DFT results

- wurtsalt ZnZrN2 in P3m1, neutral N vacancy, N-rich: r²SCAN defect formation energy 3.27 eV